Computed values

Compound	Symmetry	System	Method	Remark	Result
HfC	Fm-3m	Cr migration by the vacancy mechanism, on Hf's site, paired with a vacancy of Hf	PBEsol on r2SCAN geometries	not checked against measurements; a lower path may be missing; activation energies built on it missed their lab check	migration barrier (in all three dimensions) 4.96 eV; top of the highest hop in which the guest moves (above the lowest guest-vacancy pair) 4.80 eV
Ru2Al3	I4/mmm	Sb migration by the vacancy mechanism, on Al's site, paired with a vacancy of Al	RPBE on r2SCAN geometries	not checked against measurements; an upper bound; activation energies built on it missed their lab check	migration barrier (within the (001) plane) 1.52 eV; upper bound on the migration barrier (in all three dimensions) 3.60 eV; top of the highest hop in which the guest moves (above the lowest guest-vacancy pair) 1.28 eV
tantalum hemicarbide (Ta$_2$C)	P$\bar{3}$m1	diffusion of interstitial palladium	optB86b-vdW on r2SCAN geometries	not checked against measurements	migration barrier (within the (001) plane) 3.57 eV; upper bound on the migration barrier (in all three dimensions) 3.71 eV; solution energy at the highest saddle (against bulk Pd) 9.01 eV
MgO	Fm-3m	Co migration by the interstitial mechanism, path: the lowest for long-range travel, charge +1	HSE06	not checked against measurements	migration barrier 0.29 eV
diffusion of the pair of substitutional S and a vacancy on Al sites along the Σ3 (112)[1-10] symmetric tilt grain boundary in CsCl-type IrAl	-	-	r²SCAN	not checked against measurements	migration barrier (along [1-10]) 2.87 eV; migration barrier (along [11-1]) 3.69 eV; migration barrier in the easiest direction minus the bulk's 0.78 eV; migration barrier in the easiest direction minus the bulk's, plus the segregation energy -0.36 eV
diffusion of the pair of substitutional W and a vacancy on Al sites along the Σ3 (112)[1-10] symmetric tilt grain boundary in L12 Al3Sc	-	-	PBEsol	not checked against measurements	migration barrier (along [1-10]) 2.29 eV; migration barrier (along [11-1]) 2.73 eV; migration barrier in the easiest direction minus the bulk's 0.07 eV; migration barrier in the easiest direction minus the bulk's, plus the segregation energy -1.03 eV
tantalum (Ta)	Im$\bar{3}$m	vacancy-mediated migration of potassium, substitutional on the Ta site, paired with V_Ta	optB86b-vdW on r2SCAN geometries	not checked against measurements	migration barrier (in all three dimensions) 1.41 eV; top of the highest hop in which the guest moves (above the lowest guest-vacancy pair) 1.41 eV
diffusion of the interstitial B along the (112)[1-10] symmetric tilt grain boundary in θ-CuAl2	-	-	PBEsol	not checked against measurements	migration barrier (along [1-10]) 0.98 eV; migration barrier (along [11-1]) 0.88 eV; migration barrier in the easiest direction minus the bulk's 0.61 eV; migration barrier in the easiest direction minus the bulk's, plus the segregation energy 0.55 eV
TiSi2	Cmcm	Pt migration by the vacancy mechanism, on Si's site, paired with a vacancy of Si, axes a < c < b	PBEsol on r2SCAN geometries	not checked against measurements; activation energies built on it missed their lab check	migration barrier (within the (010) plane) 1.33 eV; upper bound on the migration barrier (in all three dimensions) 2.57 eV; top of the highest hop in which the guest moves (above the lowest guest-vacancy pair) 1.33 eV
TaN	P-6m2	Sb migration by the vacancy mechanism, on Ta's site, paired with a vacancy of Ta	PBEsol on r2SCAN geometries	not checked against measurements; activation energies built on it missed their lab check	migration barrier (within the (001) plane) 3.84 eV; upper bound on the migration barrier (in all three dimensions) 4.23 eV; top of the highest hop in which the guest moves (above the lowest guest-vacancy pair) 1.77 eV
diffusion of the pair of substitutional La and a vacancy on Hf sites in bulk monoclinic HfO2	-	charge -5	PBEsol	the same calculation in r2SCAN missed its lab check; no finite-size charge correction	migration barrier 3.40 eV
MoN	Pnma	Au migration by the interstitial mechanism, axes b < c < a	PBEsol on r2SCAN geometries	not checked against measurements; the perfect host can distort, which makes this less sure	migration barrier (along [010]) 3.44 eV; upper bound on the migration barrier (within the (100) plane) 3.70 eV; upper bound on the migration barrier (in all three dimensions) 4.58 eV; solution energy at the highest saddle (against bulk Au) 12.52 eV; energy of the true interstitial above the lowest form, where it takes a host atom's site 2.21 eV; migration barrier as a true interstitial, never resting on a host atom's site 1.74 eV
trinickel silicide (Ni$_3$Si)	Pm$\bar{3}$m	vacancy-mediated migration of palladium, substitutional on the Ni site, paired with V_Ni	optB86b-vdW on r2SCAN geometries	not checked against measurements; an upper bound; activation energies built on it missed their lab check	migration barrier (in all three dimensions) 1.12 eV; top of the highest hop in which the guest moves (above the lowest guest-vacancy pair) 0.76 eV
diffusion of the interstitial O along the coincidence interface of NiAl(110) with N-terminated wurtzite AlN(000-1)	-	8:11 supercell match, relative rotation 12.4°, with the strain (3.7% and -2.7%) applied to AlN	r²SCAN	this method missed its lab check; an idealized interface; some host atoms leave their sites in the lowest form	migration barrier (along [001]) 2.10 eV; migration barrier (along [1-10]) 1.35 eV; migration barrier in the easiest direction minus the bulk's 1.29 eV; migration barrier in the easiest direction minus the bulk's, plus the segregation energy -1.72 eV
zirconium diboride (ZrB$_2$)	P6/mmm	vacancy-mediated migration of manganese, substitutional on the Zr site, paired with V_Zr	optB86b-vdW on r2SCAN geometries	not checked against measurements; activation energies built on it missed their lab check	migration barrier (within the (001) plane) 4.89 eV; top of the highest hop in which the guest moves (above the lowest guest-vacancy pair) 2.41 eV
diniobium nitride (Nb$_2$N)	P$\bar{3}$1m	vacancy-mediated migration of germanium, substitutional on the Nb site, paired with V_Nb	r²SCAN	not checked against measurements; activation energies built on it missed their lab check	migration barrier (within the (001) plane) 3.35 eV; upper bound on the migration barrier (in all three dimensions) 3.36 eV; top of the highest hop in which the guest moves (above the lowest guest-vacancy pair) 0.85 eV